First-principles data

Formula  Symmetry  Case  Functional  Remark  Result
niobium metal  Im-3m  free-standing wire, 0.45 nm across and running along [110],, 4 atoms per repeat, 300 K, current along the wire  PBEsol + non-self-consistent spin-orbit coupling on rescaled r2SCAN geometries  not checked against measurements; the k-mesh may miscount a channel; run without spin, though it may be magnetic  ballistic conductance for a Fermi level shift of -0.2 eV 5.36 G₀; ballistic conductance for a Fermi level shift of -0.1 eV 5.88 G₀; ballistic conductance for a Fermi level shift of +0.1 eV 4.31 G₀; ballistic conductance for a Fermi level shift of +0.2 eV 3.90 G₀
single molybdenum adatom on suspended monolayer WSe<sub>2</sub> (1H polytype) without defects  -  -  HSE06+rVV10 on r2SCAN+rVV10 geometries  the same calculation in r2SCAN+rVV10 missed its lab check  transition-state energy for penetration relative to the free atom 0.64 eV